Crystal; Case; Method; Remark; Result
TiN(100) (clean surface); "C atom (bonded to H and 2 N; C-N 1.32 to 1.34 Å) of intact adsorbed 1,2,4-triazole, coverage 0.86 per nm²"; r2SCAN+rVV10; -; "bond length C-H 1.08 Å; height above the adsorbate-free surface's top heavy atom 4.1 Å"
Mn + Te system (two neutral atoms in free space); lowest electronic state found, spin-unrestricted; scalar-relativistic CCSD(T); unlike r2SCAN's; "net number of unpaired spins (0.35 Å apart) 3; net number of unpaired spins (1 Å apart) 1"
CH₃CH₂OH(a) → CH₂CH₂OH(a) + H(a) on the Mo(110) surface with a preadsorbed fluorine density of 10.7 atoms/nm²; 1.12 nm² cell; harmonic transition-state theory on optB88-vdW//rev-vdW-DF2; "the same calculation in rev-vdW-DF2 missed its lab check on clean surfaces' barriers; the layer has a lower arrangement that the search missed; the layer rearranges into a higher form than its reference, and a lower one may exist"; "log10 of the forward rate constant in s⁻¹ (200 °C) 2.4; log10 of the forward rate constant in s⁻¹ (300 °C) 4.1; log10 of the forward rate constant in s⁻¹ (400 °C) 5.3; log10 of the backward rate constant in s⁻¹ (300 °C, per site at unit coverages) 4.5"
amorphous Al2O3 with 7.2 OH per nm²; reaction O-H* + SiMe3(NEt2) → O-SiMe3* + HNEt2 (SiMe3(NEt2) = (diethylamino)trimethylsilane), 1.11 nm² cell; r2SCAN+rVV10; "one patch of a glass that a learned potential made; the slab has a lower form"; "H-N distance at the transition state (a bond that the reaction forms) 1.04 Å; Si-O distance at the transition state (a bond that the reaction forms) 2.28 Å; O-H distance at the transition state (a bond that the reaction breaks) 2.18 Å; Si-N distance at the transition state (a bond that the reaction breaks) 1.93 Å; lower bound on the transition state's imaginary frequency 58 cm-1; zero-point correction to the transition-state energy (relative to the separated reactants) 0.16 eV"
a-In-Ga-O (cation ratio In:Ga = 1:5); "O atom (bonded to 1 In and 2 Ga; to 2 In and 2 Ga without the defect; 2.20 Å from the defect) at an O vacancy holding one H (charge -1; as H on metal; the missing O was bonded to 1 In and 3 Ga; nearest metals Ga at 1.5 Å, Ga at 2.1 Å, Ga at 2.1 Å, In at 2.3 Å and In at 3.5 Å)"; r²SCAN; "not checked against measurements; a learned potential made the glass; metals trap two of the electrons, and in HSE06 such forms are almost never as stable as charge +1; without the cell's charged background, about 0.2 eV higher per unit of positive charge; with the core hole its sign may differ"; "initial-state O 1s binding-energy shift (relative to its element's mean in the defect-free film) 0.11 eV; initial-state O 1s binding-energy shift (relative to the same atom without the defect) -0.20 eV"
Σ5 (310)[001] symmetric tilt grain boundary in rock-salt ZrN; -; r²SCAN; -; radius of the largest interstitial hole, to the nearest nucleus 2.25 Å
gas-phase DEA reaction V(O)H₂ + e⁻ → V(O)H⁻ + H; -; ωB97M-V//ωB97X-D3(BJ); not checked against measurements; thermochemical threshold energy at 0 K 1.15 eV
reaction SiHCl(a) → SiCl(a) + H(a) on RhSi(011) in the MnP structure with Si termination (axes b < a < c); -; harmonic transition-state theory on optB88-vdW//rev-vdW-DF2; the same calculation in rev-vdW-DF2 missed its lab check on barriers; "log10 of the forward rate constant in s⁻¹ (200 °C) 7.6; log10 of the forward rate constant in s⁻¹ (300 °C) 8.6; log10 of the forward rate constant in s⁻¹ (400 °C) 9.3; log10 of the backward rate constant in s⁻¹ (300 °C, per site at unit coverages) 8.8"